crystal; space group; case; theory; remark; result
GaInO4Zn; P2/m; pair made of a N-for-O substitution and a N-for-O substitution, Ga and Zn ordered in rows, charge -1, spin 1/2, on the O site with 2 Ga and 2 Zn at a mean 2.03 Å and the O site with 2 Ga and 2 Zn at a mean 2.03 Å, about C1 symmetry, nucleus: Ga with 2 N at 1.87 to 1.94 Å and 2 O at 1.90 to 1.98 Å, 1.94 Å from the atom with the most spin; PBEsol on HSE06 geometries; the isotropic part lacks core polarization; "Fermi contact term for ⁶⁹Ga -95.1 MHz; axial hyperfine coupling constant b of ⁶⁹Ga (with A∥ = a + 2b) -0.75 MHz"
OH-terminated amorphous SiO2 (4.1 OH nm⁻²); -; "band of the Hf-N stretch of N bonded to two C and Hf (mixed with the rock of CH3 bonded to N; symmetric N-C stretch of CH3 bonded to N; one mode per cell) at the reacting site before the step O-H* + (O)2Hf(C5H5)(NMe2)* → (O)3Hf(C5H5)* + HNMe2 (earlier: HfCp(NMe2)3 binds at O-H and loses NMe2 as HNMe2, then the grafted group loses NMe2 as HNMe2 to another O-H), 1.5 nm² cell"; GGA-PBEsol; "such values missed their lab check in r2SCAN+rVV10; one small patch, and a learned potential made the glass"; harm. freq. 532 cm⁻¹
GaP; -; Sn-for-P substitution, charge +1, spin 1, about C3v symmetry; PBEsol on HSE06 geometries; the ground state is unsure; "sum of Ga atomic spin populations 0.56 electrons; sum of P atomic spin populations 1.02 electrons; sum of Sn atomic spin populations 0.42 electrons"
gas-phase ion-pair formation e⁻ + SbH2(NEt2) → SbH(NEt2)⁺ + H⁻ + e⁻; -; -; B2GP-PLYP-D3(BJ)//ωB97X-D3(BJ); not checked against measurements; Eth (thermochemical, 0 K) 8.47 eV
AlAs; -; Ni-for-Al substitution, in its lowest form at each charge; DD-r²SCAN; not checked against measurements; diagonal component of the isotropic elastic dipole tensor, P11 = P22 = P33 (charge state 0, positive for lattice expansion) -2.5 eV
GaN(0001), with three Cl for every four top Ga atoms; -; band of the Ga-Cl stretch of Cl bonded to Ga (3 modes per cell), 1.0 nm² cell; r²SCAN+rVV10; the slab has an unscreened polarization field; "average bond length for the stretching mode 2.173 Å; Cartesian spring constant between the bonded atoms along the internuclear axis 10.9 eV/Å²"
amorphous In-Ga-Zn oxide (In:Ga:Zn = 2:3:1); -; O atom (neighbours Ga at 1.85 Å (which has 5 O), Ga at 2.02 Å (5 O), In at 2.09 Å (6 O)), defect-free, quenched sample 2, 1 eV broadening, energy scale calibrated to ZnO's measured peak; r²SCAN with a full core hole; "such values missed their lab check; a learned potential made the glass"; "O K-edge absorption onset at a cross section of 0.25 Mb 531.72 eV; centre of gravity of the oxygen K-edge X-ray absorption spectrum over 528–548 eV 538.68 eV; O K-edge XANES peak energy (peak 1 of 4) 533.5 eV; photon energy of O K-edge absorption peak 2 of 4 536.4 eV; O K-edge absorption peak energy (3rd of 4 peaks) 540.2 eV; O K-edge NEXAFS peak position (4th of 4) 543.1 eV"
an O vacancy near the interface of amorphous SiO2 on monolayer MoS2; -; 8.0 Å into the amorphous SiO2 from interface 1, total charge 0, reaction: Si-Si + a free H atom → Si• + H-Si, or a bridge of H; LC-ωPBE; "one path at one site in one model; may include a change elsewhere in the stack; not checked against measurements"; "initial-state energy vs. neutral site plus a gas-phase H atom 0.15 eV; ETS − E(neutral site) − E(free H atom) 0.22 eV; final-state energy relative to the neutral site and a free H atom -1.54 eV"
amorphous Ga-Zn oxide (Ga:Zn = 2:1); -; "O atom (bonded to 2 Ga and 1 Zn; 3.58 Å from the defect) at an O vacancy (charge +2; the missing O was bonded to 2 Ga and 1 Zn; nearest metals Zn at 2.6 Å, Zn at 3.0 Å, Ga at 3.1 Å, Ga at 3.2 Å and Ga at 3.6 Å)"; r²SCAN; "not checked against measurements; a learned potential made the glass; without the cell's charged background, about 0.2 eV higher per unit of positive charge; with the core hole its sign may differ"; "initial-state contribution to the O 1s binding energy shift from the average over O atoms in the defect-free film 0.49 eV; initial-state O 1s core-level binding energy shift relative to the same atom in the defect-free structure 0.25 eV"
NbSi2; P6222; Ni migration by the vacancy mechanism, on Nb's site, paired with a vacancy of Nb; PBEsol on r²SCAN geometries; not checked against measurements; solute–vacancy binding enthalpy at 0 K (positive when the pair is bound) 0.17 eV
slab of Si(110) whose top-layer atoms are each capped with one H; -; "etch step (*Si)(*SiH)SiF2 + HF(g) + NH3(g) → (*Si)SiF3 + *SiH2 + NH3(g) (HF breaking the Si-Si chain bond, with NH3 as the proton's relay; once the site has reacted with 1 HF), 1.25 nm² cell"; HSE06-D3(BJ)//r²SCAN+rVV10; r2SCAN+rVV10 missed its lab check on barriers; activation energy Ea with respect to the adsorbed reactant state 0.94 eV
gaseous SiF3; -; name: silicon trifluoride; binary-encounter-Bethe (BEB) theory on G0W0 levels//ωB97X-D3(BJ); not checked against measurements; "100 eV total electron ionisation (EI) cross-section 5.80 Å²; 200 eV total electron ionisation (EI) cross-section 5.26 Å²; 500 eV total electron ionisation (EI) cross-section 3.46 Å²; 1000 eV total electron ionisation (EI) cross-section 2.19 Å²"
In-Ga-Zn oxide (amorphous, 2:1:2 metal atomic ratio); -; "Zn atom (bonded to 4 O; 2.53 Å from the defect) at interstitial H (charge -1; as a hydroxyl; nearest metals Zn at 2.5 Å, In at 2.8 Å, In at 3.0 Å, In at 3.1 Å and Zn at 3.2 Å)"; r²SCAN; "such values missed their lab check; a learned potential made the glass; metals trap two of the electrons, and in HSE06 such forms are almost never as stable as charge +1"; "C_Q (e²qQ/h) of ⁶⁷Zn -22.0 MHz; asymmetry parameter of the nuclear quadrupole interaction 0.76"
otherwise adsorbate-free InN(10-10) surface; -; "reaction Al(CH3)2* → AlCH3* + CH3* (decomposition of an adsorbed fragment; the group's CH3 moves to a surface In atom that is three or more bonds from its site, and its Al atom bonds to a surface N atom that is two bonds from its site) at two bonded surface atoms (In-H and N-Al(CH3)2), 1.61 nm² cell"; RPBE//r²SCAN+rVV10; r2SCAN+rVV10 missed its lab check on barriers; "activation barrier, largest rise from a minimum to a saddle 0.12 eV; reverse activation energy 0.56 eV"
bond scission in SiH4* yielding SiH3* + H* on Si-terminated TaSi2(10-12) after adsorption of an additional 11.8 Si atoms nm⁻²; -; 1.53 nm² cell; rev-vdW-DF2; "this method missed its lab check on clean surfaces' barriers; it binds differently on the clean surface"; change in transition-state energy from the clean surface, with both energies relative to the gas 0.99 eV
amorphous In-Ga mixed oxide with a molar In-to-Ga ratio of 2:1; -; O atom (bonded to 2 In and 1 Ga at 1.83 to 2.20 Å), defect-free, quenched sample 7; r²SCAN; "such values missed their lab check; a learned potential made the glass"; "¹⁷O C_Q 4.69 MHz; asymmetry parameter of the nuclear quadrupole interaction 0.23"